{"compound": "fluorite-type SiO2", "space_group": "Fm-3m", "method": "vdW-DF", "total energy with respect to the P3221 structure [meV atom⁻¹]": 1195}